First-principles data

a-Al2O3 slab with 7.2 surface OH per nm², reaction O-H* + MoCl5 → O-MoCl4* + HCl at a full inhibitor layer of acetic acid (bound by AcOH + OH* → C2H3O2* + H2O; 5.4 per nm²), less one molecule per cell,, 1.11 nm² supercell, gas pressure 10 Pa / transition-state theory on rev-vdW-DF2//r2SCAN+rVV10 (remark: not checked against measurements; a surface atom is drawn up, over an unknown barrier; from a constrained structure, not a true saddle; one patch of a glass that a learned potential made; the reference layer relaxed to a lower form; the slab has a lower form; the top may be a constrained point on the way into the layer; with estimated vibrations) / Arrhenius activation energy of the reaction from the adsorbed state (400 °C) 2.49 eV / log10 of the rate constant of the reaction from the adsorbed state in s⁻¹ (400 °C) -5.5 / log10 of the reverse rate constant in s⁻¹ (400 °C) -0.1 / log10 of the reaction probability per collision (400 °C) -18.0
bare Mo(110), reaction MoO2Cl2 → MoO2Cl* + Cl* at a full inhibitor layer of chlorotrimethylsilane (bound by SiMe3Cl → SiC3H9* + Cl*; 2.0 per nm²), 1.54 nm² cell, gas at 10 Pa / transition-state theory on r2SCAN+rVV10 (remark: not checked against measurements; an unconfirmed saddle; the inhibitors move aside, over an unknown barrier; with estimated vibrations) / Arrhenius activation energy of the reaction from the adsorbed state (400 °C) 0.21 eV / log10 of the prefactor of the reaction from the adsorbed state in s⁻¹ (400 °C) 13.2 / log10 of the rate constant of the reaction from the adsorbed state in s⁻¹ (400 °C) 11.7 / log10 of the reverse rate constant in s⁻¹ (400 °C) 9.7 / log10 of the forward rate per site in s⁻¹, ignoring the reverse reaction (400 °C) 4.2
bare copper(111), reaction [C6H6N]* + Hf(MeCp)2Me(OMe) → Me* + [C6H6N]Hf(MeCp)2(OMe) (Hf(MeCp)2Me(OMe) = methoxo(methyl)bis(methylcyclopentadienyl)hafnium) at a full inhibitor layer of aniline (bound by aniline → C6H6N* + ½ H2; 5.4 per nm²), less one molecule per cell,, 1.48 nm² supercell, gas pressure 10 Pa / transition-state theory on r2SCAN+rVV10 (remark: not checked against measurements; a higher saddle may lie on the way; a surface atom is drawn up, over an unknown barrier; an inhibitor lifts off the surface, over an unknown barrier; from a constrained structure, not a true saddle; with estimated vibrations) / Arrhenius activation energy of the reaction from the adsorbed state (250 °C) 1.91 eV / log10 of the prefactor of the reaction from the adsorbed state in s⁻¹ (250 °C) 11.6 / log10 of the rate constant of the reaction from the adsorbed state in s⁻¹ (250 °C) -6.8 / log10 of the reverse rate constant in s⁻¹ (250 °C) 9.7 / log10 of the reaction probability per collision (250 °C) -20.7
a-HfO2 slab with 6.7 surface OH per nm², reaction C2H5O* + H2O → EtOH + OH* at a full inhibitor layer of ethanol (bound by EtOH + OH* → C2H5O* + H2O; 5.9 per nm²), 1.19 nm² supercell, gas pressure 10 Pa / transition-state theory on HSE06-D3(BJ)//r2SCAN+rVV10 (remark: r2SCAN+rVV10 missed its lab check on layers' densities and losses; one patch of a glass that a learned potential made; the reference surface relaxed to a lower form) / Arrhenius activation energy of the reaction from the adsorbed state (250 °C) 0.65 eV / log10 of the rate constant of the reaction from the adsorbed state in s⁻¹ (250 °C) 6.7 / log10 of the reverse rate constant in s⁻¹ (250 °C) 12.0 / Arrhenius activation energy of desorption of the gaseous product (250 °C) 0.48 eV / log10 of the rate constant of desorption of the gaseous product in s⁻¹ (250 °C) 12.9 / log10 of the reaction probability per collision (250 °C) -1.6
hydroxylated m-ZrO2(-111) surface (4.5 bridging OH/nm²), reaction O-H* + Ru(EtCp)2 → O-Ru(EtCp)* + EtCpH (Ru(EtCp)2 = bis(ethylcyclopentadienyl)ruthenium) at a full inhibitor layer of butanal (bound by butanal + H* → C4H9O*; 3.0 per nm²), less one molecule per cell,, 1.33 nm² supercell, gas pressure 10 Pa / transition-state theory on rev-vdW-DF2//r2SCAN+rVV10 (remark: not checked against measurements; an unconfirmed saddle; with estimated vibrations) / Arrhenius activation energy of the reaction from the adsorbed state (250 °C) 2.29 eV / log10 of the rate constant of the reaction from the adsorbed state in s⁻¹ (250 °C) -9.5 / log10 of the reaction probability per collision (250 °C) -19.9
bare ruthenium(0001), reaction Ru(EtCp)2 → C14H17Ru* + H* (by C-H scission; Ru(EtCp)2 = bis(ethylcyclopentadienyl)ruthenium) at a full inhibitor layer of acetic acid (bound by AcOH → C2H3O2* + ½ H2; 7.6 per nm²), less one molecule per cell,, 1.57 nm² supercell, gas pressure 10 Pa / transition-state theory on rev-vdW-DF2//r2SCAN+rVV10 (remark: not checked against measurements; with estimated vibrations) / Arrhenius activation energy of the reaction from the adsorbed state (250 °C) 0.96 eV / log10 of the rate constant of the reaction from the adsorbed state in s⁻¹ (250 °C) 3.6 / log10 of the reverse rate constant in s⁻¹ (250 °C) 8.5 / log10 of the reaction probability per collision (250 °C) -10.7
bare tungsten(110), reaction MoCl5 → MoCl4* + Cl* at a full inhibitor layer of iodoethane (bound by EtI → C2H4* + I* + ½ H2; 2.7 per nm²), less one molecule per cell,, 1.48 nm² supercell, gas pressure 10 Pa / transition-state theory on rev-vdW-DF2//r2SCAN+rVV10 (remark: not checked against measurements; an unconfirmed saddle; the inhibitors move aside, over an unknown barrier; the reference layer relaxed to a lower form; with estimated vibrations) / Arrhenius activation energy of the reaction from the adsorbed state (400 °C) 0.32 eV / log10 of the rate constant of the reaction from the adsorbed state in s⁻¹ (400 °C) 10.8 / log10 of the forward rate per site in s⁻¹, ignoring the reverse reaction (400 °C) 4.1
amorphous SiO2 with 4.1 OH per nm², reaction O-H* + MoO2Cl2 → O-MoO2Cl* + HCl at a full inhibitor layer of pyridine (bound by pyridine → pyridine*; 2.1 per nm²), 1.45 nm² cell, gas at 10 Pa / transition-state theory on ωB97M-V//r2SCAN+rVV10 (remark: not checked against measurements; one patch of a glass that a learned potential made; the slab has a lower form; with estimated vibrations) / Arrhenius activation energy of the reaction from the adsorbed state (400 °C) 1.10 eV / log10 of the rate constant of the reaction from the adsorbed state in s⁻¹ (400 °C) 5.0 / log10 of the reverse rate constant in s⁻¹ (400 °C) 12.2 / log10 of the reaction probability per collision (400 °C) -4.8
clean TiN(100) surface, reaction Ru(chd)(CO)3 → C9H7O3Ru* + H* (by C-H scission, on the surface's metal atoms; Ru(chd)(CO)3 = tricarbonyl(1,3-cyclohexadiene)ruthenium), 1.16 nm² supercell, gas pressure 10 Pa / transition-state theory on r2SCAN+rVV10 (remark: this method missed its lab check on sticking probabilities; a higher saddle may lie on the way) / Arrhenius activation energy of the reaction from the adsorbed state (250 °C) 1.13 eV / log10 of the prefactor of the reaction from the adsorbed state in s⁻¹ (250 °C) 14.6 / log10 of the rate constant of the reaction from the adsorbed state in s⁻¹ (250 °C) 3.7 / log10 of the reverse rate constant in s⁻¹ (250 °C) 4.6 / log10 of the reaction probability per collision (250 °C) -1.7
β-Si3N4(0001) with 6.0 OH and 6.0 NH per nm², reaction O-H* + HfCl4 → O-HfCl3* + HCl, 1.50 nm² cell, gas at 10 Pa / transition-state theory on rev-vdW-DF2//r2SCAN+rVV10 (remark: this method missed its lab check on sticking probabilities; a lower path may exist; includes a surface proton's move; the slab has a lower form) / Arrhenius activation energy of the reaction from the adsorbed state (250 °C) 1.50 eV / log10 of the rate constant of the reaction from the adsorbed state in s⁻¹ (250 °C) -2.1
AlN(0001) with 75% of the surface Al atoms bearing NH2 and 25% bearing NH3, reaction NH2* + BuSH → SBu* + NH3 (BuSH = butanethiol), 1.00 nm² supercell, gas pressure 10 Pa / transition-state theory on HSE06-D3(BJ)//r2SCAN+rVV10 (remark: r2SCAN+rVV10 missed its lab check on sticking probabilities; the polar slab has an unscreened field; the saddle may be that of another motion) / Arrhenius activation energy of the reaction from the adsorbed state (250 °C) 2.05 eV / log10 of the rate constant of the reaction from the adsorbed state in s⁻¹ (250 °C) -6.8 / log10 of the reverse rate constant in s⁻¹ (250 °C) -4.9 / log10 of the reaction probability per collision (250 °C) -19.4